Relaxed structures from a DFT study of Ni on Al's site in Ga3AlAs4 (P-43m)

They can include metastable forms and reference structures, such as a clean host or a free molecule. Learned potentials proposed many of the starting structures, and made any amorphous part.

A periodic cell (Al5As24Ga18Ni, charge -1, atomic moments summing to 1.6 μB), relaxed in r2SCAN with forces of up to 0.14 eV/Å left:
48
Lattice="-5.6712 -5.6712 5.6712 -5.6712 5.6712 5.6712 -5.6712 0 -11.3425" pbc="T T T"
Ga -8.528 -0.018 -8.483
As -7.093 1.424 -7.089
Ga -8.552 -2.881 -5.66
Al -5.677 0.007 -5.668
Ga -8.517 2.872 -5.703
As -10.021 -4.348 -4.348
As -7.111 -1.424 -4.268
As -9.933 1.452 -4.262
Ga -11.328 -2.881 -2.883
Ga -11.375 2.882 -2.857
Ga -5.679 -2.82 -2.836
Ga -8.517 0.015 -2.849
Ga -2.805 0.025 -2.798
As -7.101 -4.249 -1.431
As -9.933 -1.422 -1.438
As -4.26 -1.406 -1.416
As -15.59 -1.332 -1.413
As -12.764 1.428 -1.434
As -7.089 1.423 -1.416
As -9.926 4.269 -1.421
Ga -8.509 -2.821 -0.001
Al -11.346 0.009 -0.017
Al -5.671 0.006 0.016
Ga -8.507 2.853 -0.001
As -9.915 -4.25 1.429
As -12.756 -1.405 1.414
As -7.083 -1.425 1.439
As -1.419 -1.32 1.407
As -9.926 1.424 1.415
As -4.252 1.426 1.43
As -7.088 4.27 1.421
Ga -11.337 -2.82 2.834
Ga -14.212 0.025 2.796
Ga -8.5 0.015 2.846
Ga -5.687 -2.884 2.883
Ga -5.64 2.878 2.851
As -9.909 -1.419 4.266
As -4.273 -1.422 4.272
As -7.081 1.451 4.26
As -7.002 -4.346 4.351
Ga -8.468 -2.876 5.655
Al -11.34 0.01 5.668
Al -5.673 0.013 5.671
Ga -8.493 2.877 5.699
Ni -5.667 5.542 5.662
As -7.071 -1.423 7.069
As -9.92 1.427 7.087
Ga -8.487 -0.019 8.479

A periodic cell (Al5As24Ga18Ni, charge +1), relaxed in r2SCAN:
48
Lattice="-5.6712 -5.6712 5.6712 -5.6712 5.6712 5.6712 -5.6712 0 -11.3425" pbc="T T T"
Ga -8.573 0.022 -8.435
As -7.113 1.443 -7.072
Ga -8.535 -2.887 -5.71
Al -5.69 0.005 -5.653
Ga -8.514 2.905 -5.667
As -10.028 -4.395 -4.385
As -12.728 -1.428 -4.284
As -7.133 -1.442 -4.275
As -9.93 1.468 -4.274
As -4.234 1.414 -4.229
Ga -11.363 -2.907 -2.892
Ga -11.324 2.919 -2.879
Ga -5.689 -2.834 -2.85
Ga -8.514 0.011 -2.85
Ga -2.831 -0.041 -2.809
As -9.928 -1.452 -1.464
As -12.746 1.451 -1.476
As -7.113 -4.256 -1.444
As -4.294 -1.407 -1.414
As -15.559 -1.23 -1.412
As -7.084 1.411 -1.413
As -9.928 4.276 -1.405
Ga -8.511 -2.835 -0.002
Al -11.333 0.01 -0.047
Al -5.685 0.005 0.047
Ga -8.505 2.831 -0.003
As -12.725 -1.404 1.411
As -1.457 -1.223 1.412
As -9.927 1.413 1.411
As -7.084 4.28 1.406
As -7.09 -1.457 1.466
As -4.274 1.451 1.471
Ga -11.327 -2.831 2.846
Ga -14.186 -0.04 2.808
Ga -8.502 0.012 2.848
Ga -5.65 -2.905 2.889
Ga -5.689 2.917 2.871
As -9.884 -1.439 4.272
As -4.287 -1.426 4.282
As -7.083 1.468 4.271
As -6.997 -4.393 4.389
Ga -8.482 -2.886 5.703
Al -11.324 0.009 5.65
Al -5.673 0.027 5.672
Ga -8.496 2.908 5.663
Ni -5.671 5.49 5.665
As -9.9 1.441 7.076
Ga -8.44 0.014 8.432

A periodic cell (Al5As24Ga18Ni, charge +1, atomic moments summing to 1.5 μB), relaxed in r2SCAN with forces of up to 0.11 eV/Å left:
48
Lattice="-5.6712 -5.6712 5.6712 -5.6712 5.6712 5.6712 -5.6712 0 -11.3425" pbc="T T T"
As -7.122 1.439 -7.069
Ga -8.523 -2.878 -5.704
Al -5.698 -0.002 -5.664
Ga -8.529 2.898 -5.651
As -9.974 -4.372 -4.295
As -7.123 -1.445 -4.265
As -9.926 1.439 -4.267
As -4.264 1.419 -4.257
Ga -11.364 -2.881 -2.855
Ga -2.862 -0.015 -2.853
Ga -11.302 2.89 -2.862
Ga -5.679 -2.837 -2.846
Ga -8.507 0.004 -2.846
As -12.744 1.435 -1.457
As -7.084 -4.249 -1.419
As -9.92 -1.442 -1.45
As -4.279 -1.403 -1.422
As -15.645 -1.288 -1.364
As -7.087 1.411 -1.418
As -9.92 4.275 -1.403
Ga -8.511 -2.839 -0.003
Al -11.327 0.002 -0.026
Al -5.689 -0.001 0.027
Ga -8.504 2.828 -0.003
As -12.736 -1.402 1.419
As -7.097 -1.446 1.447
As -1.378 -1.289 1.375
As -9.921 1.415 1.416
As -7.092 4.278 1.404
As -4.277 1.437 1.452
Ga -11.334 -2.834 2.842
Ga -14.152 -0.018 2.85
Ga -8.508 0.004 2.843
Ga -5.653 -2.879 2.852
Ga -2.856 0.022 2.854
Ga -5.706 2.891 2.855
As -7.05 -4.37 4.302
As -9.894 -1.44 4.264
As -4.266 -1.433 4.259
As -7.086 1.439 4.264
Ga -8.482 2.897 5.644
Ni -5.675 -5.663 5.673
Ga -8.494 -2.879 5.694
Al -11.318 0.002 5.659
Al -5.673 0.01 5.672
As -7.08 -1.435 7.08
As -9.894 1.437 7.076
Ga -8.486 0.01 8.484

A periodic cell (Al5As24Ga18Ni, charge +3), relaxed in r2SCAN:
48
Lattice="-5.6712 -5.6712 5.6712 -5.6712 5.6712 5.6712 -5.6712 0 -11.3425" pbc="T T T"
Ga -8.507 0.049 -8.498
As -7.102 1.44 -7.071
Ga -8.495 -2.833 -5.724
Al -5.685 -0.001 -5.65
Ga -8.518 2.868 -5.618
As -9.997 -4.352 -4.343
As -7.112 -1.436 -4.256
As -9.911 1.417 -4.254
As -12.765 -1.413 -4.245
Ga -11.271 2.871 -2.863
Ga -11.387 -2.846 -2.844
Ga -8.484 -0.011 -2.818
Ga -2.86 -0.045 -2.84
Ga -5.662 2.818 -2.823
As -12.749 1.446 -1.453
As -9.907 -1.448 -1.441
As -4.29 -1.405 -1.415
As -7.082 1.416 -1.408
As -9.927 4.279 -1.405
As -15.672 -1.296 -1.317
Ga -8.507 -2.861 -0.007
Al -11.33 -0.001 -0.04
Al -5.687 0.002 0.039
Ga -8.507 2.822 -0.006
As -1.361 -1.313 1.333
As -9.916 -4.252 1.43
As -7.102 -1.452 1.435
As -12.725 -1.406 1.414
As -9.923 1.415 1.405
As -7.091 4.281 1.405
As -4.269 1.45 1.457
Ga -5.63 -2.843 2.837
Ga -14.156 -0.051 2.836
Ga -8.525 -0.018 2.813
Ga -11.349 2.816 2.816
Ga -5.746 2.874 2.859
As -9.902 -1.438 4.25
As -4.252 -1.417 4.246
As -12.769 1.417 4.231
As -7.019 -4.35 4.34
As -7.105 1.415 4.251
Al -11.329 -0.004 5.646
Ga -8.496 2.866 5.615
Ni -5.682 -5.655 5.68
Ga -8.515 -2.836 5.721
Al -5.673 0.015 5.672
As -9.919 1.437 7.074
Ga -8.507 0.052 8.493

A periodic cell (Al5As24Ga18Ni, charge -3), relaxed in r2SCAN:
48
Lattice="-5.6712 -5.6712 5.6712 -5.6712 5.6712 5.6712 -5.6712 0 -11.3425" pbc="T T T"
Ga -8.454 -0.081 -8.551
As -9.922 -1.424 -7.077
As -7.082 1.416 -7.113
As -10.032 4.365 -6.972
Ga -8.544 2.87 -5.75
Ni -11.332 -5.664 -5.665
Al -11.333 -0.01 -5.661
Al -5.666 0.026 -5.685
Ga -8.561 -2.876 -5.602
As -10.026 -4.361 -4.353
As -12.64 4.365 -4.362
As -12.748 -1.426 -4.252
As -7.076 -1.392 -4.249
As -9.93 1.448 -4.25
Ga -11.277 -2.877 -2.887
Ga -11.429 2.874 -2.862
Ga -5.661 -2.795 -2.806
Ga -14.216 -0.08 -2.779
Ga -8.511 0.026 -2.84
Ga -2.771 0.07 -2.785
As -7.085 -4.231 -1.398
As -9.93 -1.386 -1.407
As -4.219 -1.399 -1.398
As -12.785 1.419 -1.401
As -7.075 1.44 -1.416
As -9.925 4.261 -1.425
Ga -8.498 -2.787 0.011
Al -11.363 0.022 0.009
Al -5.642 0.024 0.006
Ga -8.499 2.867 0.009
As -9.913 -4.236 1.415
As -12.782 -1.402 1.415
As -7.068 -1.383 1.428
As -9.929 1.439 1.428
As -4.215 1.415 1.417
As -7.07 4.262 1.439
Ga -11.338 -2.798 2.818
Ga -14.224 0.073 2.8
Ga -5.719 -2.878 2.899
Ga -8.492 0.031 2.856
Ga -5.575 2.869 2.877
As -9.922 -1.394 4.265
As -7.068 1.443 4.269
As -6.969 -4.362 4.366
Ga -8.438 -2.879 5.615
Al -11.334 0.028 5.699
Ga -8.456 2.869 5.759
As -9.915 1.416 7.124

A periodic cell (Al5As24Ga18Ni, charge -2, atomic moments summing to 0.8 μB), relaxed in r2SCAN with forces of up to 0.11 eV/Å left:
48
Lattice="-5.6712 -5.6712 5.6712 -5.6712 5.6712 5.6712 -5.6712 0 -11.3425" pbc="T T T"
As -7.019 -1.28 -9.987
As -9.94 -1.439 -7.066
As -7.116 1.43 -7.093
Ni -11.333 -5.66 -5.675
Al -11.341 0.003 -5.669
Al -5.693 0.018 -5.685
Ga -8.544 2.904 -5.723
Ga -8.555 -2.902 -5.628
As -9.987 -4.374 -4.301
As -12.738 -1.442 -4.272
As -7.102 -1.416 -4.262
As -9.934 1.458 -4.263
Ga -11.303 -2.896 -2.876
Ga -8.52 0.023 -2.853
Ga -11.397 2.896 -2.87
Ga -5.672 -2.808 -2.818
Ga -14.174 -0.054 -2.832
Ga -2.816 0.052 -2.835
As -7.074 -4.237 -1.394
As -9.933 -1.405 -1.427
As -4.241 -1.392 -1.419
As -12.761 1.426 -1.431
As -7.088 1.43 -1.42
As -9.929 4.267 -1.416
Ga -8.506 -2.803 0.004
Al -11.349 0.019 -0.003
Al -5.663 0.014 0.01
Ga -8.507 2.857 0.001
As -9.937 -4.239 1.4
As -12.768 -1.392 1.423
As -7.076 -1.41 1.439
As -9.924 1.432 1.427
As -4.248 1.423 1.43
As -7.082 4.268 1.42
Ga -11.34 -2.81 2.824
Ga -2.834 -0.052 2.831
Ga -14.191 0.051 2.839
Ga -5.701 -2.901 2.886
Ga -8.492 0.023 2.857
Ga -5.611 2.894 2.866
As -7.028 -4.373 4.314
As -9.913 -1.412 4.265
As -7.073 1.459 4.265
Ga -8.458 -2.896 5.628
Al -11.319 0.021 5.691
Ga -8.46 2.907 5.722
As -9.89 1.433 7.095
As -9.986 -1.289 9.984

A periodic cell (Al5As24Ga18Ni, charge +2, atomic moments summing to 0.8 μB), relaxed in r2SCAN:
48
Lattice="-5.6712 -5.6712 5.6712 -5.6712 5.6712 5.6712 -5.6712 0 -11.3425" pbc="T T T"
Ga -8.523 0.04 -8.478
As -7.105 1.445 -7.068
Ga -8.511 -2.853 -5.719
Al -11.343 0.018 -5.668
Al -5.686 0.004 -5.652
Ga -8.514 2.882 -5.64
As -9.999 -4.349 -4.342
As -12.754 -1.412 -4.255
As -7.122 -1.434 -4.264
As -9.921 1.442 -4.264
Ga -11.377 -2.867 -2.86
Ga -11.292 2.889 -2.867
Ga -5.678 -2.833 -2.849
Ga -8.495 0.009 -2.833
Ga -2.851 -0.038 -2.825
As -9.915 -1.441 -1.451
As -12.748 1.45 -1.462
As -7.103 -4.243 -1.439
As -4.287 -1.404 -1.409
As -15.626 -1.275 -1.353
As -7.079 1.423 -1.408
As -9.925 4.283 -1.408
Ga -8.508 -2.837 0
Al -11.328 0.012 -0.039
Al -5.683 0.01 0.042
Ga -8.502 2.837 -0.002
As -9.913 -4.248 1.435
As -12.725 -1.402 1.41
As -1.394 -1.273 1.365
As -9.923 1.423 1.409
As -7.082 4.287 1.413
As -7.093 -1.444 1.454
As -4.267 1.451 1.462
Ga -11.328 -2.831 2.847
Ga -14.161 -0.04 2.826
Ga -8.514 0.006 2.834
Ga -5.634 -2.867 2.86
Ga -5.714 2.886 2.862
As -9.894 -1.428 4.267
As -4.261 -1.412 4.258
As -7.089 1.441 4.265
As -7.023 -4.35 4.356
Ga -8.491 2.885 5.638
Ga -8.502 -2.853 5.713
Al -11.328 0.011 5.651
Ni -5.672 5.637 5.673
As -9.906 1.443 7.078
Ga -8.485 0.031 8.478

A periodic cell (Al11As48Ga36Ni, charge +1, atomic moments summing to 1.5 μB), relaxed in r2SCAN:
96
Lattice="5.6712 11.3425 5.6712 5.6712 5.6712 -11.3425 -5.6712 11.3425 -5.6712" pbc="T T T"
Ga 0 14.203 -14.199
As 1.417 15.599 -12.767
Ga 2.87 8.5 -11.343
Al -0.001 11.353 -11.336
Ga 2.841 14.185 -11.343
Al 0.01 17.011 -11.338
Ga 2.84 19.856 -11.346
Al 5.668 22.691 -11.344
As 4.259 9.931 -9.92
As 1.418 12.765 -9.925
As -1.42 15.598 -9.919
As 4.252 15.607 -9.925
As 1.418 18.438 -9.929
As 4.249 21.279 -9.926
Ga 2.864 5.696 -8.536
Ga 0 8.516 -8.505
Ga 5.681 8.497 -8.529
Ga -2.865 11.367 -8.479
Ga 2.838 11.354 -8.499
Ga -0.004 14.18 -8.499
Ga 5.674 14.189 -8.511
Ga 2.834 17.023 -8.504
Ga 5.673 19.863 -8.507
Ga 2.832 22.693 -8.511
As 4.272 7.085 -7.091
As 1.421 9.928 -7.091
As 7.091 9.92 -7.102
As -1.421 12.756 -7.07
As 4.266 12.769 -7.089
As 1.415 15.602 -7.088
As 7.092 15.61 -7.094
As 4.255 18.443 -7.09
As 1.412 21.27 -7.091
As 7.099 21.262 -7.08
As 4.247 24.109 -7.093
Ga 2.838 2.846 -5.671
Al 0.006 5.683 -5.673
Ga -2.858 8.532 -5.672
Ga 2.842 8.51 -5.675
Al 0.003 11.339 -5.66
Al 5.676 11.342 -5.681
Ga -2.858 14.169 -5.662
Ga 2.832 14.18 -5.671
Ga 8.52 14.203 -5.682
Al -0.01 17.013 -5.666
Al 5.666 17.018 -5.675
Ga 2.829 19.853 -5.671
As 1.418 7.095 -4.253
As -1.426 9.928 -4.253
As 4.255 9.931 -4.257
As -4.331 12.694 -4.33
As 1.414 12.768 -4.254
As 7.093 12.77 -4.266
As -1.431 15.59 -4.251
As 4.252 15.6 -4.258
As 9.979 15.64 -4.319
As 7.092 18.438 -4.271
As 1.406 18.441 -4.249
As 4.231 21.274 -4.238
Ga -2.862 11.365 -2.861
Ga 0 2.83 -2.803
Ga -2.835 5.681 -2.834
Ga 2.843 5.684 -2.833
Ga -0.001 8.514 -2.83
Ga 5.67 8.508 -2.84
Ga 2.838 11.353 -2.837
Ga -0.004 14.184 -2.831
Ga 5.671 14.181 -2.842
Ga 2.83 17.022 -2.838
Ga -0.009 19.874 -2.822
As 1.422 4.26 -1.412
As -1.414 7.088 -1.415
As 4.254 7.097 -1.406
As 1.418 9.937 -1.42
As -1.424 12.761 -1.424
As 4.252 12.772 -1.416
As 1.415 15.608 -1.421
As 7.103 15.602 -1.439
As -1.419 18.434 -1.419
As 4.247 18.438 -1.422
As 1.348 21.312 -1.362
Al 0.003 5.675 0.004
Ga 2.831 8.518 0.003
Al 5.667 11.346 -0.006
Al 0.002 11.35 0.003
Ga 2.833 14.192 0.003
Ni 0.009 22.655 0.01
As 1.417 7.094 1.417
As 4.249 9.938 1.421
As 1.423 12.771 1.423
As 7.071 12.765 1.42
As 4.263 15.591 1.428
As 1.413 18.431 1.414
Ga 2.833 5.677 2.833
Ga 2.861 11.371 2.861
As 4.342 12.678 4.343

A periodic cell (Al11As48Ga36Ni, atomic moments summing to 2.2 μB), relaxed in r2SCAN:
96
Lattice="5.6712 11.3425 5.6712 5.6712 5.6712 -11.3425 -5.6712 11.3425 -5.6712" pbc="T T T"
As 1.419 15.599 -12.771
As 4.254 24.103 -12.757
Al 0.002 11.342 -11.341
Ga 2.838 14.181 -11.344
Al 0.004 17.008 -11.349
Ga 2.837 19.843 -11.342
As 4.255 9.917 -9.923
As 1.418 12.764 -9.926
As -1.417 15.603 -9.924
As 4.254 15.601 -9.924
As 1.413 18.427 -9.93
As 4.258 21.267 -9.928
Ga 2.847 5.671 -8.519
Ga 0.003 8.508 -8.506
Ga 5.681 8.481 -8.525
Ga -2.848 11.342 -8.494
Ga 2.841 11.343 -8.506
Ga -0.002 14.179 -8.504
Ga 5.677 14.182 -8.504
Ga 2.838 17.017 -8.503
Ga 0.001 19.846 -8.509
Ga 5.675 19.845 -8.503
Ga 2.84 22.683 -8.508
Ga 5.661 25.542 -8.527
As 4.258 7.087 -7.091
As 1.419 9.932 -7.089
As 7.093 9.917 -7.099
As -1.418 12.76 -7.085
As 4.261 12.763 -7.087
As 1.417 15.603 -7.086
As 7.1 15.601 -7.089
As 4.261 18.427 -7.081
As 1.412 21.273 -7.091
As 7.098 21.261 -7.085
As 4.254 24.108 -7.091
Ga 2.835 2.837 -5.667
Al 0 5.672 -5.669
Ga 2.838 8.507 -5.675
Al -0.007 11.337 -5.668
Al 5.678 11.337 -5.677
Ga -2.856 14.154 -5.664
Ga 2.834 14.175 -5.67
Ga 8.526 14.193 -5.663
Al -0.007 17.009 -5.663
Al 5.681 17.009 -5.668
Ga 2.832 19.845 -5.676
Ga 8.535 19.825 -5.681
As 1.417 7.093 -4.255
As -1.429 9.928 -4.252
As 4.255 9.93 -4.254
As -4.326 12.7 -4.327
As 1.412 12.756 -4.26
As 7.093 12.762 -4.259
As -1.429 15.588 -4.25
As 4.252 15.602 -4.258
As 9.962 15.652 -4.298
As 7.093 18.436 -4.259
As 4.245 21.265 -4.253
As 1.413 18.434 -4.25
Ga -2.861 11.358 -2.86
Ga -2.836 5.678 -2.835
Ga 2.836 5.673 -2.831
Ga -0.002 8.51 -2.834
Ga 2.837 11.346 -2.835
Ga 0 14.171 -2.835
Ga 5.666 14.174 -2.839
Ga 2.834 17.012 -2.831
Ga 0.003 19.862 -2.817
As 1.418 4.247 -1.418
As -1.41 7.088 -1.411
As 4.256 7.091 -1.411
As 1.418 9.93 -1.417
As -1.422 12.756 -1.423
As 4.26 12.755 -1.412
As 1.414 15.596 -1.414
As 7.088 15.593 -1.425
As 4.249 18.438 -1.416
As 1.368 21.323 -1.383
Al 0.002 5.66 0.002
Ga 2.838 8.511 0.005
Al 0.001 11.344 0.002
Al 5.672 11.338 0.009
Ga 2.838 14.174 0.004
Al 0.002 17.015 0.002
Ga 2.813 19.873 -0.01
Ni 0.009 22.644 0.008
As 1.411 7.092 1.41
As 4.252 9.931 1.428
As 1.423 12.758 1.424
As 7.083 12.761 1.422
As 4.255 15.59 1.426
As 1.414 18.439 1.414
Ga 2.832 5.675 2.832
Ga 2.863 11.36 2.864
Ga 5.662 14.154 2.861
As 4.339 12.684 4.336

A periodic cell (Al11As48Ga36Ni, charge -1, atomic moments summing to 1.6 μB), relaxed in r2SCAN:
96
Lattice="5.6712 11.3425 5.6712 5.6712 5.6712 -11.3425 -5.6712 11.3425 -5.6712" pbc="T T T"
As 1.419 15.598 -12.759
Al -0.004 17.012 -11.352
Al -0.012 11.354 -11.334
Ga 2.834 14.182 -11.344
Ga 2.834 19.857 -11.346
As 4.256 9.912 -9.932
As 1.419 12.762 -9.918
As 7.089 12.756 -9.922
As -1.418 15.598 -9.925
As 4.258 15.6 -9.922
As 1.414 18.429 -9.929
As 4.249 21.279 -9.928
Ga 5.697 8.46 -8.55
Ga 2.845 11.332 -8.512
Ga -0.009 14.175 -8.499
Ga 5.686 14.187 -8.498
Ga 2.838 17.019 -8.503
Ga 8.517 17.055 -8.492
Ga 5.666 19.859 -8.511
Ga 2.832 22.695 -8.502
Ga 5.654 25.539 -8.522
As 4.254 7.083 -7.104
As 1.417 9.925 -7.089
As 7.082 9.917 -7.106
As -1.43 12.754 -7.086
As 4.257 12.762 -7.091
As 1.414 15.603 -7.082
As 7.104 15.607 -7.082
As 4.258 18.434 -7.081
As 9.924 18.445 -7.067
As 1.412 21.274 -7.082
As 7.065 21.293 -7.095
As 4.251 24.107 -7.082
Al 0.013 5.676 -5.678
Ga 2.844 8.504 -5.68
Al -0.007 11.341 -5.673
Al 5.681 11.343 -5.68
Ga 2.836 14.178 -5.669
Al -0.008 17.015 -5.659
Al 5.686 17.019 -5.667
Ga 2.833 19.851 -5.665
Ga 8.495 19.861 -5.706
Ga -2.877 14.131 -5.645
Ga 8.554 14.221 -5.641
As 4.259 9.931 -4.257
As -4.32 12.651 -4.32
As 1.414 12.758 -4.254
As 7.097 12.771 -4.264
As -1.434 15.587 -4.259
As 4.258 15.602 -4.258
As 10.042 15.656 -4.317
As 7.103 18.435 -4.254
As 1.426 7.091 -4.25
As -1.413 9.927 -4.249
As 1.406 18.442 -4.243
As 4.241 21.279 -4.246
Ga -2.858 11.363 -2.858
Ga 8.554 16.981 -2.884
Ga 2.831 5.661 -2.824
Ga 0 8.51 -2.833
Ga 5.672 8.508 -2.834
Ga 2.84 11.348 -2.831
Ga -0.003 14.186 -2.835
Ga 5.676 14.18 -2.837
Ga -2.827 17.018 -2.827
Ga 2.84 17.022 -2.838
Ga 5.672 19.849 -2.847
Ga 0.03 19.892 -2.786
Ga 2.791 22.651 -2.786
As 1.41 4.239 -1.412
As -1.415 7.084 -1.413
As 4.252 7.091 -1.411
As 1.421 9.929 -1.41
As -1.423 12.763 -1.422
As 4.262 12.762 -1.41
As 1.414 15.608 -1.419
As 7.098 15.606 -1.43
As -1.414 18.446 -1.413
As 4.27 18.427 -1.421
As 1.374 21.308 -1.296
Al 0.001 5.663 0.002
Ga 2.844 8.515 0.019
Al 5.675 11.348 0.019
Al -0.006 11.351 -0.005
Ga 2.833 14.188 -0.001
Ga 8.496 14.177 0.002
Al 0 17.028 0.001
Ga 2.838 19.855 -0.014
As 4.259 9.937 1.437
As 1.408 12.767 1.409
As 7.088 12.763 1.438
As 4.252 15.614 1.403
As 1.416 18.442 1.415
Ga 5.633 14.176 2.842
Ga 2.827 17.024 2.826
Ni 5.619 11.39 5.595

A periodic cell (Al11As48Ga36Ni, charge -3), relaxed in r2SCAN:
96
Lattice="5.6712 11.3425 5.6712 5.6712 5.6712 -11.3425 -5.6712 11.3425 -5.6712" pbc="T T T"
As 1.405 15.586 -12.788
Ga 2.814 14.169 -11.37
Al -0.013 16.99 -11.367
Ga 2.848 19.846 -11.348
As 4.26 9.881 -9.937
As 1.411 12.737 -9.937
As -1.429 15.573 -9.935
As 4.252 15.573 -9.937
As 1.414 18.41 -9.942
As 4.253 21.265 -9.922
Ga 5.742 8.442 -8.559
Ga 5.597 25.546 -8.557
Ga 2.843 11.304 -8.534
Ga -0.027 14.135 -8.508
Ga 5.691 14.172 -8.5
Ga 2.834 16.991 -8.515
Ga -0.002 19.825 -8.509
Ga 5.684 19.838 -8.521
Ga 2.823 22.666 -8.489
As 4.257 7.064 -7.122
As 1.409 9.902 -7.102
As 7.086 9.917 -7.083
As -1.449 12.735 -7.087
As 4.254 12.735 -7.099
As 1.407 15.566 -7.1
As 7.114 15.579 -7.085
As 4.269 18.404 -7.102
As 1.412 21.235 -7.073
As 7.084 21.257 -7.094
As 4.246 24.082 -7.079
Ga 2.835 8.463 -5.7
Al -0.023 11.318 -5.685
Al 5.674 11.324 -5.665
Ga 2.836 14.154 -5.675
Al 0.008 16.995 -5.671
Al 5.7 16.993 -5.673
Ga 2.856 19.814 -5.668
Ga 8.558 19.784 -5.749
Al 5.662 22.656 -5.686
Ga -2.886 14.111 -5.601
Ga 8.558 14.208 -5.598
As -4.37 12.629 -4.37
As 10.036 15.686 -4.361
As 1.406 7.066 -4.261
As -1.444 9.914 -4.268
As 4.244 9.894 -4.266
As 1.402 12.738 -4.259
As 7.083 12.734 -4.251
As -1.411 15.588 -4.259
As 4.271 15.564 -4.262
As 1.422 18.405 -4.261
As 7.129 18.4 -4.266
As 4.268 21.243 -4.262
Ga -0.026 8.498 -2.858
Ga -2.892 11.389 -2.894
Ga 8.553 16.913 -2.881
Ga 2.856 16.995 -2.85
Ga 5.686 19.798 -2.871
Ga 2.81 5.632 -2.83
Ga 2.83 11.32 -2.839
Ga 5.677 14.143 -2.819
Ga -0.004 14.174 -2.827
Ga -2.81 17.005 -2.812
Ga 0.074 19.879 -2.788
Ga 2.792 22.584 -2.791
As 1.408 4.208 -1.412
As -1.425 7.063 -1.426
As 4.244 7.064 -1.419
As 1.408 9.902 -1.421
As -1.42 12.739 -1.421
As 4.243 12.733 -1.404
As 1.422 15.594 -1.421
As 7.083 15.57 -1.405
As -1.409 18.443 -1.41
As 4.266 18.408 -1.427
As 1.311 21.356 -1.308
Ga 2.79 19.875 -0.077
Al -0.004 5.636 -0.006
Ga 2.845 8.5 0.018
Al -0.003 11.336 -0.005
Al 5.672 11.322 0.026
Ga 8.474 14.127 0.014
Ga 2.824 14.168 0.01
Al 0.002 17.022 0
Al 5.659 16.984 -0.011
Ni -0.001 22.658 -0.002
As 1.419 7.059 1.417
As 4.26 9.908 1.44
As 1.416 12.729 1.414
As 4.25 15.585 1.413
As 1.411 18.445 1.408
As 7.078 12.728 1.455
Ga 2.809 17.001 2.808
Ga 2.892 11.387 2.89
Ga 5.596 14.111 2.884
As 4.366 12.63 4.365

A periodic cell (Al11As48Ga36Ni, charge -2, atomic moments summing to 0.9 μB), relaxed in r2SCAN:
96
Lattice="5.6712 11.3425 5.6712 5.6712 5.6712 -11.3425 -5.6712 11.3425 -5.6712" pbc="T T T"
As 1.331 18.344 -15.628
Ga 2.807 17.057 -14.202
As 4.252 12.746 -12.757
As 1.413 15.595 -12.773
As 4.26 18.425 -12.751
Ga 2.819 14.173 -11.354
Al -0.009 17.001 -11.359
Al 5.669 11.317 -11.342
Ga 2.846 19.853 -11.337
As 4.26 9.892 -9.932
As 1.412 12.746 -9.922
As -1.425 15.585 -9.927
As 4.255 15.582 -9.929
As 1.415 18.416 -9.934
As 4.258 21.275 -9.921
Ga 5.629 25.562 -8.557
Ga 5.728 8.482 -8.522
Ga 2.844 11.312 -8.521
Ga -0.025 14.15 -8.501
Ga 5.688 14.177 -8.496
Ga 2.838 17.003 -8.508
Ga 0.003 19.838 -8.506
Ga 5.677 19.848 -8.512
Ga 2.835 22.689 -8.498
As 4.257 7.082 -7.108
As 1.409 9.914 -7.092
As 7.093 9.937 -7.07
As -1.451 12.741 -7.083
As 4.252 12.747 -7.095
As 1.413 15.576 -7.095
As 7.109 15.597 -7.091
As 4.263 18.419 -7.09
As 1.413 21.264 -7.082
As 7.074 21.276 -7.09
As 4.255 24.111 -7.089
As 9.965 18.347 -7.01
Ga 2.84 8.489 -5.686
Al -0.021 11.329 -5.677
Al 5.681 11.35 -5.66
Ni -5.626 11.386 -5.717
Ga 2.837 14.164 -5.669
Al -0.003 16.993 -5.677
Al 5.698 17.008 -5.672
Ga 2.838 19.834 -5.671
Ga 8.528 19.82 -5.73
Al 5.657 22.682 -5.677
Ga -2.883 14.118 -5.607
Ga 8.566 14.226 -5.635
As 10.049 15.696 -4.369
As 1.416 7.082 -4.251
As -1.438 9.924 -4.258
As 4.256 9.918 -4.256
As 1.407 12.745 -4.256
As 7.104 12.768 -4.259
As -1.421 15.586 -4.254
As 4.267 15.588 -4.264
As 1.418 18.402 -4.271
As 7.114 18.425 -4.259
As 4.248 21.262 -4.255
Ga 8.567 16.962 -2.895
Ga 5.674 19.825 -2.855
Ga 2.815 5.641 -2.824
Ga -0.019 8.508 -2.846
Ga 2.837 11.337 -2.831
Ga 0.001 14.178 -2.826
Ga 5.681 14.168 -2.833
Ga -2.82 17.015 -2.819
Ga 2.852 17.008 -2.844
Ga 0.057 19.86 -2.815
Ga 2.78 22.613 -2.789
As 1.407 4.212 -1.406
As 4.246 7.075 -1.42
As 1.416 9.914 -1.415
As 4.26 12.751 -1.408
As 1.423 15.602 -1.417
As 7.1 15.596 -1.428
As -1.406 18.442 -1.418
As 4.271 18.413 -1.418
As 1.33 21.293 -1.332
Ga 2.811 19.864 -0.052
Ga 2.846 8.506 0.017
Al -0.001 11.34 0
Al 5.673 11.335 0.024
Ga 2.835 14.178 0.006
Ga 8.486 14.158 0.004
Al 0.005 17.027 0
Al 5.68 16.997 -0.006
As 1.416 7.073 1.417
As 4.259 9.921 1.436
As 7.084 12.748 1.445
As 1.411 12.753 1.407
As 4.26 15.592 1.419
As 1.418 18.444 1.412
Ga 2.82 17.013 2.822
Ga 2.865 11.39 2.859
Ga 5.611 14.122 2.878
